Simulation summary

B4 ZnO, Zn-site Tc, net spin 2 μB at charge +3 and 1 μB at charge +2 by HSE06 + one-dimensional multiphonon theory (remark: the spin is unsure; the repulsion is overstated; such values missed their lab check badly, and real capture can be far faster) → direct multiphonon capture cross-section at 300 K (hole capture at charge +2) 2.3e-23 cm², direct multiphonon capture cross-section at 450 K (hole capture at charge +2) 1.8e-22 cm², direct multiphonon capture coefficient at 300 K (hole capture at charge +2) 2e-16 cm³/s, activation energy of the capture cross-section near 300 K (hole capture at charge +2) 0.14 eV
wurtzite gallium nitride, defect pair of cadmium incorporated on the gallium sublattice and zinc incorporated on the gallium sublattice (Cd_Ga–Zn_Ga), net spin 2 μB at charge 0 and 1 μB at charge -1 by DD-r2SCAN + one-dimensional multiphonon theory with HSE06 coupling (remark: from an extrapolated curve; near or past the s-wave limit, so it only shows fast capture; such values missed their lab check badly, and real capture can be far faster) → direct multiphonon capture cross-section at 300 K (hole capture at charge -1) 5.4e-14 cm²
4H-silicon carbide, defect pair of nitrogen incorporated on the carbon sublattice and the silicon vacancy (N_C–V_Si), on the hexagonal site of C and the quasi-cubic site of Si, net spin 1 μB at charge 0 and 2 μB at charge -1 by DD-r2SCAN + one-dimensional multiphonon theory with HSE06 coupling (remark: may be a broken-symmetry spin state; other routes probably dominate; depends on where the coupling is taken; such values missed their lab check badly, and real capture can be far faster) → direct multiphonon capture cross-section at 300 K (hole capture at charge -1) 2.9e-22 cm²
rutile SnO2 (P42/mnm), Al on Sn's site, net spin 2 μB at charge +1 and 1 μB at charge 0 by HISS + one-dimensional multiphonon theory with HSE06 coupling (remark: from an extrapolated curve; other routes probably dominate; such values missed their lab check badly, and real capture can be far faster) → direct multiphonon capture cross-section at 300 K (electron capture at charge +1) 8.2e-24 cm²